r2SCAN+rVV10 gives Rb2PdP2 (Cmcm) (at 300 K) a cubic force at classical thermal amplitudes (% of harmonic) of 22, a four-phonon scattering as a percentage of all scattering of heat-carrying phonons of 16 and a wave-like tunneling share of κL in percent of 8.
r²SCAN predicts that CuCd2GaS4 (#8) (evaluated at temperature T = 300 K) has a cubic force at classical thermal amplitudes (% of harmonic) of 22, a four-phonon scattering as a percentage of all scattering of heat-carrying phonons of 23 and a wave-like tunneling share of κL in percent of 5.
r²SCAN predicts that Ba3Ir2O9 (#167) (evaluated at temperature T = 300 K) has a cubic force at classical thermal amplitudes (% of harmonic) of 17, a four-phonon scattering as a percentage of all scattering of heat-carrying phonons of 11 and a wave-like tunneling share of κL in percent of 11.
r2SCAN+U gives gadolinium ferrite (#62) (evaluated at temperature T = 300 K) a cubic force at classical thermal amplitudes (% of harmonic) of 14, a four-phonon scattering as a percentage of all scattering of heat-carrying phonons of 8 and a wave-like tunneling share of κL in percent of 8.
r²SCAN gives alpha-diplatinum silicide (evaluated at temperature T = 300 K) a cubic force at classical thermal amplitudes (% of harmonic) of 17, a four-phonon scattering as a percentage of all scattering of heat-carrying phonons of 17 and a wave-like tunneling share of κL in percent of 0.00.
r2SCAN+rVV10 predicts that TlBa3US6 (#167) (evaluated at temperature T = 600 K) has a cubic force at classical thermal amplitudes (% of harmonic) of 26, a four-phonon scattering as a percentage of all scattering of heat-carrying phonons of 12 and a wave-like tunneling share of κL in percent of 33.
r²SCAN predicts that normal spinel dimagnesium titanate (evaluated at temperature T = 600 K) has a cubic force at classical thermal amplitudes (% of harmonic) of 22, a four-phonon scattering as a percentage of all scattering of heat-carrying phonons of 8 and a wave-like tunneling share of κL in percent of 7.
r²SCAN gives Cu4TiTe4 (#121) (evaluated at temperature T = 300 K) a cubic force at classical thermal amplitudes (% of harmonic) of 21, a four-phonon scattering as a percentage of all scattering of heat-carrying phonons of 10 and a wave-like tunneling share of κL in percent of 2.